RPBE//r2SCAN+rVV10 predicts that a neutral Sn atom on Ge's site in biaxially strained (−3.0%) clean Ge(001)-(2×1) (1.20 nm² slab cell) (remark: r2SCAN+rVV10 missed its lab check) has a segregation energy from layer 9 to the surface layer, negative if favorable of -0.63 eV, a ΔE_seg (L9 → L2), <0 favourable of -0.30 eV, an energy of the atom in the third layer between the dimer rows relative to the ninth layer of -0.23 eV, a segregation energy from layer 9 to layer 4 (between dimer rows), negative if favorable of -0.11 eV and a segregation energy from the ninth to the sixth atomic layer, negative if favourable of -0.06 eV.